Ni6Sb2P (space group P-62m) by r2SCAN => Ni–P nearest-neighbor distance 2.25 Å, Ni–Sb nearest-neighbor distance 2.50 Å
NbRh2Zn (space group Pmmn, No. 59) by r2SCAN => L* 80, a* value -1, color parameter b* 0.00, CIELAB chroma 1
RbErZnTe3 (space group Cmcm, No. 63) by r2SCAN+rVV10 => Zn–Te nearest-neighbor distance 2.63 Å, Er–Te nearest-neighbor distance 3.05 Å, Rb–Te nearest-neighbor distance 3.65 Å
BaU2S5 (space group P2_1/c, No. 14) by r2SCAN shifted to the HSE06 gap => calculated E_onset − E_g 0.00 eV, photon energy hν at the 10 per micron onset of direct absorption 1.84 eV, linear absorption coefficient (direct transitions, 589 nm) 12 per μm, η_max of an ideal 0.5 μm thick solar cell (direct transitions only) 26.7 %
K3VSi2O7 (space group Cmcm) by r2SCAN+U => Bader partial charge averaged over K sites 0.84 e, Bader partial charge averaged over V sites 2.05 e, Bader partial charge averaged over Si sites 3.31 e, Bader partial charge averaged over O sites -1.60 e
BaInAs (space group Pnma, No. 62) by r2SCAN+rVV10 => 450 nm reflectance 43 %, 550 nm reflectance 43 %, 633 nm reflectance 42 %, 650 nm reflectance 41 %
Li2CrF6 (space group P2_1/c, No. 14) by r2SCAN+U => m_h* (∥ b) 10 m₀, hole effective mass at 6° from the normal to the bc plane 14 m₀, effective mass of holes at 6° to the c-axis 40 m₀
ScRh2Cu (space group P4/mmm) by r2SCAN => Sc 3d electron count per atom (filled states) 1.9, centre of gravity of the occupied Sc 3d states with respect to the Fermi energy -2.53 eV, Rh 4d electron count per atom (filled states) 8.4, centre of gravity of the occupied Rh 4d states with respect to the Fermi energy -2.31 eV, Cu 3d electron count per atom (filled states) 9.7, centre of gravity of the occupied Cu 3d states with respect to the Fermi energy -2.79 eV